Simulation summary

| formula | space group | case | functional | remark | result |
|---|---|---|---|---|---|
| Pb5CdSe3Te3 | P3m1, #156 | S at the Te position (site 3 of 3), 1 in 12 | hybrid DFT (HSE06) | doubtful: it includes the strain energy of another functional's geometry | ΔE_sub 0.0 eV |
| YAuSi | P63mc | Zr substituting for Y, 1 in 8 | DFT (PBEsol) | - | near-Fermi-level density of states (DOS, window half-width ≈ 0.4 eV) 0.467 states/eV per atom |